DFT results

tetragonal Ni₂AuZn [I4/mmm, #139]
functional: r2SCAN-L
remark: doubtful: the average over energy may be far from the value at the Fermi level itself, and can even change the other way
DOS within ~0.2 eV of EF: 0.887 states/eV per atom

hexagonal SrPdO₃ [P6₃/mmc, #194]
functional: DFT (PBEsol)
calculated lowest direct band-gap energy E_dir: 1.586 eV

trigonal ScCsMo₂O₈ [P3̄m1, #164]
functional: DFT (PBEsol)
conduction-band effective mass: 1.10 m_e

rhombohedral Zn₂In₃AlO₈ [R3̄m, #166]
functional: SevenNet-l3i5+D3(BJ) (machine-learned potential)
lowest ω_opt(Γ) (< 0 if imaginary): 71.42 1/cm

monoclinic Cu₄ScInAl₂S₄Se₄ [C2, #5], +2% equibiaxial strain in (100), other strain components zero
functional: hybrid DFT (HSE06)
calculated band gap Eg: 2.01 eV

VCd12 [Im-3]
functional: DFT (r2SCAN)
V/N: 21.9 Å³/atom

rhombohedral Zn₄Hg₃Se₃Te₄ [R3m, #160]
functional: DFT (r2SCAN)
calculated density: 6.616 g/cm3
mean NN distance: 2.617 angstrom
unit-cell edge length a: 4.318 angstrom
lattice parameter c: 75.11 angstrom
average Zn-site bond length (4 nearest neighbors): 2.596 angstrom

CoAlF6 [R-3], on the lattice of IrAlF6
functional: DFT (PBEsol)
DOS within ~0.2 eV of EF: 0.847 states/eV per atom
DOS spin polarization near EF: -100 %
highest spin magnetic moment among all atomic sites: 3.033 μB

monoclinic Ba₂GeSe₄ [P2₁/m, #11], biaxially strained by +2% in the (100) plane
functional: hybrid DFT (HSE06)
calculated lowest direct band-gap energy E_dir: 2.515 eV

tetragonal Nb₄TiC₄ [I4/m, #87]
functional: DFT (r2SCAN)
V/N: 12.3 Å³/atom

NbNi [P4/mmm], on the lattice of NbPd
functional: DFT-LDA
DOS within ~0.2 eV of EF: 1.012 states/eV per atom
average vF: 3.833 10⁵ m/s
highest spin magnetic moment among all atomic sites: 0.000 μB

monoclinic AsSeF [P2₁, #4]
functional: rMS-RPBEl
conduction-band effective mass: 0.54 m_e

monoclinic Sn₂ZnO₃ [P2₁/m, #11]
functional: rev-vdW-DF2
formation energy from the elements: -1.34 eV/atom

tetragonal V₃WC₄ [P4/mmm, #123]
functional: HSEsol
V/N: 9.0 Å³/atom

GdScSn [I4/mmm]
functional: PET-OMat-S (machine-learned potential)
lowest ω_opt(Γ) (< 0 if imaginary): 59.59 1/cm

hexagonal UCoGa [P6̄2m, #189]
functional: optB88-vdW+SOC
DOS within ~0.2 eV of EF: 1.487 states/eV per atom
highest spin magnetic moment among all atomic sites: 1.028 μB
maximum on-site orbital magnetic moment (absolute value): 0.993 μB

hexagonal MnAl₆Ge₂ [P6̄2m, #189], fixed MnAl₆Si₂ cell
functional: MACE-MPA-0 (machine-learned potential)
single-crystal elastic constant C44: 40.78 GPa
Voigt-Reuss-Hill Poisson ratio ν_VRH: 0.376
aggregate compressional wave velocity VP: 5.951 km/s
transverse acoustic velocity vT in polycrystalline form: 2.650 km/s
Debye temperature (elastic): 361.2 K

tetragonal RaCrS₂ [P4/nmm, #129], spins antiparallel between neighbouring (100) planes
functional: SCAN
remark: doubtful: it includes the strain energy of another functional's geometry
E − E(FM start): 3.37 meV per Cr atom

cubic LiMnAu₂ [Fm3̄m, #225]
functional: DFT-LDA
DOS within ~0.2 eV of EF: 0.492 states/eV per atom
average vF: 6.879 10⁵ m/s
DOS spin polarization near EF: -33.94 %
highest spin magnetic moment among all atomic sites: 3.696 μB

monoclinic ZrTi₃Si₃Ge [Pm, #6], applied [100]–[010] shear of +5.4%
functional: HSEsol
DOS within ~0.2 eV of EF: 0.260 states/eV per atom

TaNi6Si [P4/mmm]
functional: DFT (r2SCAN)
calculated density: 10.36 g/cm3
mean NN distance: 2.474 angstrom
unit-cell edge length a: 3.582 angstrom
lattice parameter c: 7.012 angstrom
average Si-site bond length (12 nearest neighbors): 2.480 angstrom

Sc4P3S [Cmmm]
functional: hybrid DFT (HSE06)
DOS within ~0.2 eV of EF: 0.179 states/eV per atom

tetragonal HfFeAuSi₂ [I4̄m2, #119]
functional: PET-OMat-S (machine-learned potential)
lowest ω_opt(Γ) (< 0 if imaginary): 52.82 1/cm

monoclinic MoSnSSe₃ [Cm, #8]
functional: r2SCAN+rVV10
V/N: 23.5 Å³/atom